Calculated properties

r2SCAN gives Hg2STe (I-42d, no. 122) (remark: doubtful) an energy of formation of -0.18 eV per atom.

r2SCAN+SOC gives Nb4CN3 (Amm2) an energy of formation of -1.09 eV per atom.

HSE06 predicts that ZrTaC (P31m, no. 157) has a density of states within about 0.2 eV of the Fermi level of 0.476 states/eV per atom.

LDA gives Au3Cu (P4/mmm) a density of states within about 0.2 eV of the Fermi level of 0.274 states/eV per atom.

HISS gives HfZr3N (Pm-3m) a density of states within about 0.2 eV of the Fermi level of 0.780 states/eV per atom.

PBEsol predicts that BaSiF6 (Fm-3m, no. 225) has a calculated band gap of 7.12 eV.

HSE06 gives anti-NiAs-type NbN (uniaxially strained by -0.75% along [1-100]) (remark: without LO-TO splitting) a top optical phonon of 696 cm⁻¹.

HSE06 gives PtPdCd2H8 (C2/m, no. 12) a volume of 10.1 Å³ per atom.